## an N vacancy near the interface of SiO2 on Si3N4, 1.1 Å into the amorphous Si3N4 from interface 2, at a site bonded to 3 Si
DFT-HSE06 results
remark: one site in one model; the defect moves or rebonds away from this site; this method missed its lab check
transition level above valence band of amorphous SiO2 (0/-1): 5.01 eV
transition level below conduction band of amorphous SiO2 (0/-1): 2.46 eV

## V_Si near the interface of SiO₂ on the polar faces of 4H-SiC, 0.7 Å into the 4H-SiC from interface 1, the Si face, (0001), of 4H-SiC against SiO2, at a site bonded to 3 C + 1 O
DFT-HSE06 results
remark: one site in one model; the defect moves or rebonds away from this site; includes a wider rearrangement of the stack; this method missed its lab check
transition level above valence band of amorphous SiO2 (+1/0): 4.40 eV
transition level below conduction band of amorphous SiO2 (+1/0): 3.07 eV

## O-vacancy defect near the Hf₀.₅Zr₀.₅O₂(100) (orthorhombic)/SiO₂ (amorphous) interface, 0.3 Å into the orthorhombic Hf0.5Zr0.5O2 from interface 1, at a site bonded to 1 Hf + 1 Si + 1 Zr
DFT-HSE06 results
remark: one site in one model; this method missed its lab check
transition level above valence band of amorphous SiO2 (0/-1): 5.59 eV
transition level below conduction band of amorphous SiO2 (0/-1): 1.88 eV
transition level above valence band of orthorhombic Hf0.5Zr0.5O2 (-1/-2): 5.05 eV
transition level below conduction band of orthorhombic Hf0.5Zr0.5O2 (-1/-2): 0.52 eV
transition level above valence band of amorphous SiO2 (-1/-2): 5.62 eV
transition level below conduction band of amorphous SiO2 (-1/-2): 1.85 eV

## N vacancy near the SiO₂/polar-GaN interfaces, in GaN, 3.9 Å from interface 1 (GaN (0001), Ga face, against SiO₂), 4 Ga neighbours
DFT-HSE06 results
remark: one site in one model; this method missed its lab check
transition level above valence band of amorphous SiO2 (0/-1): 3.97 eV
transition level below conduction band of amorphous SiO2 (0/-1): 3.50 eV

## interstitial H near the SiO₂/Si₀.₇₅Ge₀.₂₅(001) interface, with Si₀.₇₅Ge₀.₂₅ strained to match Si, 3.9 Å into the Si₀.₇₅Ge₀.₂₅ from interface 2, 2 Si neighbours at charge +1, 1 Si at charge -1
DFT-HSE06 results
remark: one site in one model; a metastable level; this method missed its lab check
transition level above valence band of amorphous SiO2 (0/-1): 4.78 eV
transition level below conduction band of amorphous SiO2 (0/-1): 2.69 eV

## H interstitial near the SiO₂/Si(001) interface (model 3), 8.3 Å deep in the Si from interface 1, bonds to 2 Si at charge +1 vs. 1 Si at charge -1
DFT-HSE06 results
remark: one site in one model; a metastable level; this method missed its lab check
transition level above valence band of amorphous SiO2 (0/-1): 4.06 eV
transition level below conduction band of amorphous SiO2 (0/-1): 3.41 eV